Computed values

isolated system of one neutral gallium atom and one neutral technetium atom, lowest electronic state found, relative to the separate atoms; scalar-relativistic LDA (remark: not checked against measurements); interaction energy ΔE_int at 0.3 Å 8416.0 eV; interaction energy ΔE_int at 0.35 Å 5655.0 eV; interaction energy ΔE_int at 0.4 Å 3909.5 eV; interaction energy ΔE_int at 0.45 Å 2804.5 eV; interaction energy ΔE_int at 0.5 Å 2061.1 eV; interaction energy ΔE_int at 0.6 Å 1079.3 eV
isolated system of one neutral silicon atom and one neutral rhodium atom, lowest electronic state found, relative to the separate atoms; scalar-relativistic CCSD(T) (remark: not checked against measurements); interaction energy ΔE_int at 1.8 Å -3.224 eV; interaction energy ΔE_int at 2 Å -4.184 eV
isolated system of one neutral scandium atom and one neutral platinum atom, lowest electronic state found, relative to the separate atoms; scalar-relativistic CCSD(T) (remark: not checked against measurements; lacks spin-orbit coupling, which matters here); interaction energy ΔE_int at 1.6 Å 3.159 eV; interaction energy ΔE_int at 1.8 Å -2.417 eV; interaction energy ΔE_int at 2 Å -4.344 eV
isolated system of one neutral chlorine atom and one neutral silver atom, lowest electronic state found, relative to the separate atoms; scalar-relativistic r²SCAN (remark: not checked against measurements); interaction energy ΔE_int at 0.25 Å 8486.8 eV; interaction energy ΔE_int at 0.3 Å 5653.4 eV; interaction energy ΔE_int at 0.35 Å 3900.7 eV; interaction energy ΔE_int at 0.4 Å 2721.6 eV; interaction energy ΔE_int at 0.45 Å 1956.2 eV; interaction energy ΔE_int at 0.5 Å 1444.5 eV
isolated system of one neutral neon atom and one neutral silicon atom, lowest electronic state found, relative to the separate atoms; scalar-relativistic Hartree-Fock (remark: not checked against measurements); interaction energy ΔE_int at 1.4 Å 5.345 eV; interaction energy ΔE_int at 1.5 Å 3.756 eV; interaction energy ΔE_int at 1.6 Å 2.711 eV; interaction energy ΔE_int at 1.8 Å 1.488 eV; interaction energy ΔE_int at 2 Å 0.839 eV; interaction energy ΔE_int at 2.2 Å 0.470 eV
isolated system of one neutral molybdenum atom and one neutral thallium atom, lowest electronic state found, relative to the separate atoms; scalar-relativistic Hartree-Fock (remark: not checked against measurements); interaction energy ΔE_int at 0.9 Å 457.0 eV; interaction energy ΔE_int at 1 Å 288.3 eV
isolated system of one neutral magnesium atom and one neutral sulfur atom, lowest electronic state found, relative to the separate atoms; scalar-relativistic Hartree-Fock (remark: not checked against measurements); interaction energy ΔE_int at 0.9 Å 75.27 eV; interaction energy ΔE_int at 1 Å 51.78 eV; interaction energy ΔE_int at 1.1 Å 36.52 eV; interaction energy ΔE_int at 1.2 Å 25.86 eV; interaction energy ΔE_int at 1.3 Å 17.96 eV; interaction energy ΔE_int at 1.4 Å 12.04 eV
isolated system of one neutral cesium atom and one neutral hafnium atom, lowest electronic state found, relative to the separate atoms; scalar-relativistic MP2 (remark: not checked against measurements; lacks spin-orbit coupling, which matters here; less sure, as one determinant describes the pair poorly); interaction energy ΔE_int at 2.2 Å 3.494 eV
isolated system of one neutral manganese atom and one neutral cadmium atom, lowest electronic state found, relative to the separate atoms; scalar-relativistic Hartree-Fock (remark: not checked against measurements); interaction energy ΔE_int at 0.7 Å 587.1 eV; interaction energy ΔE_int at 0.8 Å 351.6 eV; interaction energy ΔE_int at 0.9 Å 222.9 eV; interaction energy ΔE_int at 1 Å 147.7 eV; interaction energy ΔE_int at 1.1 Å 101.5 eV; interaction energy ΔE_int at 1.2 Å 69.68 eV
isolated system of one neutral nickel atom and one neutral thallium atom, lowest electronic state found, relative to the separate atoms; scalar-relativistic ωB97M-V (remark: not checked against measurements); interaction energy ΔE_int at 0.8 Å 479.7 eV; interaction energy ΔE_int at 0.9 Å 295.1 eV
isolated system of one neutral iodine atom and one neutral mercury atom, lowest electronic state found, relative to the separate atoms; scalar-relativistic MP2 (remark: not checked against measurements); interaction energy ΔE_int at 1.6 Å 28.03 eV; interaction energy ΔE_int at 1.8 Å 11.84 eV; interaction energy ΔE_int at 2 Å 4.541 eV; interaction energy ΔE_int at 2.2 Å 1.335 eV; interaction energy ΔE_int at 2.4 Å 0.052 eV; interaction energy ΔE_int at 2.6 Å -0.341 eV
isolated system of one neutral vanadium atom and one neutral iron atom, lowest electronic state found, relative to the separate atoms; scalar-relativistic CCSD(T) (remark: not checked against measurements); interaction energy ΔE_int at 1.2 Å 13.41 eV